DFT-r2SCAN predicts that a defect pair of substitutional Si on the Hf site and the O self-interstitial in m-HfO2 (charge -2, at a 3-fold site of O, C1 symmetry, atom: the defect's Si, with 4 O as neighbours) has an on-site force constant along the stiffest axis (all other atoms fixed) of 42.0 eV/Å², an on-site force constant along the intermediate principal axis (all other atoms fixed) of 40.1 eV/Å² and an on-site force constant along the softest direction (all other atoms fixed) of 29.1 eV/Å². DFT-r2SCAN gives C on Si's site next to P on Si's site in β-Si3N4 (space group P63/m) (charge -3, C1 symmetry, atom: the defect's C, with 2 N, 1 P and 1 Si as neighbours) (remark: the defect has a further local mode, which wasn't calculated; further local modes may be missing) an on-site force constant along the stiffest axis (all other atoms fixed) of 33.1 eV/Å², an on-site force constant along the intermediate principal axis (all other atoms fixed) of 26.9 eV/Å² and an on-site force constant along the softest direction (all other atoms fixed) of 20.6 eV/Å². DFT-r2SCAN predicts that a defect pair of substitutional S on the O site and the O self-interstitial in alpha-quartz SiO2 (space group P3_221) (charge 0, C1 symmetry, atom: the defect's O, with 1 Si and 1 S as neighbours) has an on-site force constant along the stiffest axis (all other atoms fixed) of 40.0 eV/Å², an on-site force constant along the intermediate principal axis (all other atoms fixed) of 19.7 eV/Å² and an on-site force constant along the softest direction (all other atoms fixed) of 4.20 eV/Å². DFT-r2SCAN predicts that a defect pair of an In substitutional and an O interstitial in diamond cubic Si (charge +1, Cs symmetry, atom: the defect's O, with 2 Si as neighbours) (remark: the structure may be metastable in r2SCAN) has an on-site force constant along the stiffest axis (all other atoms fixed) of 43.1 eV/Å², an on-site force constant along the intermediate principal axis (all other atoms fixed) of 5.51 eV/Å² and an on-site force constant along the softest direction (all other atoms fixed) of 2.03 eV/Å². DFT-r2SCAN predicts that substitutional P on the C site in 4H-SiC (4H polytype, charge +1, C3v symmetry, atom: the defect's P, with 4 Si as neighbours) has an on-site force constant along the stiffest axis (all other atoms fixed) of 27.1 eV/Å², an on-site force constant along the intermediate principal axis (all other atoms fixed) of 26.5 eV/Å² and an on-site force constant along the softest direction (all other atoms fixed) of 26.3 eV/Å². DFT-r2SCAN predicts that a defect pair of substitutional C on the O site and substitutional Si on the Al site in alpha-Al2O3 (space group R-3c) (charge -1, C1 symmetry, atom: the defect's C, with 1 Si and 3 Al as neighbours) has an on-site force constant along the stiffest axis (all other atoms fixed) of 48.2 eV/Å², an on-site force constant along the intermediate principal axis (all other atoms fixed) of 33.8 eV/Å² and an on-site force constant along the softest direction (all other atoms fixed) of 17.0 eV/Å².